Computed values

Within r2SCAN, the point defect Va_O[0] in tristrontium tungstate (Sr3WO6) (space group R-3, #148) is found to have a change of the net moment by a vacancy of 0.00 μB. Within r²SCAN+U, a neutral V vacancy in Li2SnV2O6 (space group Pnma) is found to have a change of the net moment by a vacancy of 3 μB. Within r2SCAN, a neutral S vacancy in NaSr3SiS3 (space group Pban) is found to have a change of the net moment by a vacancy of 0.00 μB. Within r²SCAN+rVV10, a neutral As vacancy in RhAsSe (space group R3) is found to have a change of the net moment by a vacancy of 0.00 μB. Within r2SCAN, the point defect Va_Se[0] in As1 Cs3 Se3 W1 (space group Pnma, #62) is found to have a change of the net moment by a vacancy of 0.00 μB. Within r2SCAN, the point defect Va_O[0] in nickel tantalum oxide (Ni5Ta3O12) (space group R-3, #148) is found to have a change of the net moment by a vacancy of 0.00 μB. Within r2SCAN, the point defect Va_O[0] in Ir4 Na1 O24 Sr7 Ta4 (space group P1, #1) is found to have a change of the net moment by a vacancy of 1.12 μB. Within r2SCAN, the point defect Va_Pt[0] in Ba-Pt-Ag compound Ba3Pt7Ag8 (space group P-62m, #189) is found to have a change of the net moment by a vacancy of 0.00 μB. A neutral N vacancy in FeCr7N8 (space group P2/m) was studied in r2SCAN, where its change of the net moment by a vacancy equals 1 μB. Within r2SCAN, the point defect Va_O[0] in calcium scandium thorium oxide (Ca3Sc8ThO16) (space group Pm, #6) is found to have a change of the net moment by a vacancy of 1.47 μB. A neutral N vacancy in ErHfN2 (space group I41/amd) was studied in r2SCAN (remark: 4f moments left out), where its change of the net moment by a vacancy equals 0.00 μB. The point defect Va_Al[0] in scandium aluminum boride (Sc6Al4B9) (space group P3m1, #156) was studied in r2SCAN, where its change of the net moment by a vacancy equals 0.00 μB. A neutral O vacancy in RbTaTeO6 (space group P2/c) was studied in HSE06, where its change of the net moment by a vacancy equals 0.00 μB. A neutral C vacancy in Hf3CrC3 (space group Cm) was studied in r2SCAN, where its change of the net moment by a vacancy equals 1.69 μB. Within r2SCAN, the point defect Va_Se[0] in thallium gadolinium selenide (TlGdSe2) (space group R-3m, #166) is found to have a change of the net moment by a vacancy of 0.00 μB. Within r2SCAN, the point defect Va_O[0] in Mg3 Ni4 O24 Sc1 Ti8 (space group R3, #146) is found to have a change of the net moment by a vacancy of 0.00 μB. The point defect Va_Co[0] in Co2 Mn2 Ni1 Rh1 Sn2 (space group P-4m2, #115) was studied in r2SCAN, where its change of the net moment by a vacancy equals -2.65 μB. Within r2SCAN, the point defect Va_C[0] in tantalum vanadium carbide (TaV2C2) (space group R-3m, #166) is found to have a change of the net moment by a vacancy of 0.00 μB. The point defect Va_S[0] in zirconium tin sulfide (ZrSnS3) (space group R-3, #148) was studied in r²SCAN+rVV10, where its change of the net moment by a vacancy equals 0.00 μB. Within r2SCAN, the point defect Va_Se[0] in As2 Se7 Sr10 (space group P-1, #2) is found to have a change of the net moment by a vacancy of 0.00 μB. Within r²SCAN+D4, the point defect Va_Se[0] in platinum selenide (PtSe4) (space group P21/c, #14) is found to have a change of the net moment by a vacancy of 0.00 μB. Within PBEsol, the point defect Va_N[0] in lanthanum aluminum nitride (LaAl2N3) (space group Cmc21, #36) is found to have a change of the net moment by a vacancy of 0.00 μB. Within r2SCAN, the point defect Va_N[0] in hafnium ruthenium nitride (Hf29RuN40) (space group C2/m, #12) is found to have a change of the net moment by a vacancy of -1 μB. The point defect Va_O[0] in calcium aluminum niobium oxide (Ca2AlNbO6) (space group R3, #146) was studied in r2SCAN, where its change of the net moment by a vacancy equals 0.00 μB. The point defect Va_Hf[0] in Hf1 K1 N1 O1 (space group P4/nmm, #129) was studied in r2SCAN, where its change of the net moment by a vacancy equals 2 μB. Within r²SCAN+U, the point defect Va_O[0] in Ba2 Co1 O6 Sb1 (space group P-6m2, #187) is found to have a change of the net moment by a vacancy of 2 μB. The point defect Va_Si[0] in O16 Si3 V10 (space group R-3m, #166) was studied in r2SCAN, where its change of the net moment by a vacancy equals 0.82 μB. The point defect Va_Mn[0] in manganese cobalt silicide (Mn2Co5Si12) (space group P4/mmm, #123) was studied in r2SCAN, where its change of the net moment by a vacancy equals 3.66 μB. The point defect Va_N[0] in indium aluminum nitride (In2AlN3) (space group Cc, #9) was studied in r²SCAN+rVV10, where its change of the net moment by a vacancy equals 0.00 μB. A neutral Be vacancy in BeSiP2 (space group I-42d) was studied in r2SCAN, where its change of the net moment by a vacancy equals 0.00 μB. The point defect Va_O[0] in lithium aluminum titanium oxide (LiAlTiO4) (space group P4122, #91) was studied in r2SCAN, where its change of the net moment by a vacancy equals 0.00 μB. Within r2SCAN, the point defect Va_N[0] in lithium molybdenum nitride (LiMo2N3) (space group P6322, #182) is found to have a change of the net moment by a vacancy of 1 μB.